DFT results

* ZrSnSSe3 in P3m1, (0001) biaxial strain, ε = -2.4%: rev-vdW-DF2 calculated minimum direct band gap 0.685 eV